Calculated properties

Formula; Symmetry; System; Theory; Shortest In-P distance (among the unstrained crystal's neighbours, at the highest stress) [Å]; Longest In-P distance (among the unstrained crystal's neighbours, at the highest stress) [Å]
InP; No. 216; in tension along [111], other stresses relaxed; r²SCAN; 2.58; 2.94